DFT results

r²SCAN predicts that the cerium vanadium nitride Ce3V2N6 (I4/mmm) has a V/N of 12.9 Å^3/atom.

r²SCAN gives CoPtAl2 (Fm-3m) a bulk modulus B of 183 GPa.

r2SCAN+rVV10 gives the cesium potassium gold antimonide Cs3KAu2Sb2 (Pm) a n(Sb 5s) per atom summed over filled states of 1.7, a VBM-referenced center of mass of the occupied Sb 5s partial DOS of -8.46 eV, a n(Sb 5p) per atom summed over filled states of 4.4 and a VBM-referenced center of mass of the occupied Sb 5p partial DOS of -1.41 eV.

r2SCAN+rVV10 shifted to the HSE06 gap gives AgBr6Li2Sb (R3) a RI at 589 nm (polarization ⊥ c) of 2.38 and a n_c(589 nm) of 2.37.

r²SCAN predicts that the thallium aluminum titanium oxide TlAlTiO4 (Imm2) has a n(Ti 3d) per atom summed over filled states of 2.0, a VBM-referenced center of mass of the occupied Ti 3d partial DOS of -2.98 eV, a n(O 2p) per atom summed over filled states of 5.0 and a VBM-referenced center of mass of the occupied O 2p partial DOS of -2.19 eV.

r²SCAN gives intermetallic ScZrNiIr (F-43m) an E_f of -0.75 eV/atom.

r²SCAN predicts that the barium calcium niobium oxide Ba8Ca3Nb5O24 (I4/mmm) has a bulk modulus of 118 GPa.

GW (G0W0@r2SCAN) predicts that Ba2CoO6Sb (I4/mmm) has a calculated smallest direct gap of 1.95 eV, a calculated SOC-corrected band gap of 1.93 eV, a quasiparticle weight at the valence band maximum of 0.66 and a quasiparticle weight at the conduction band minimum of 0.60.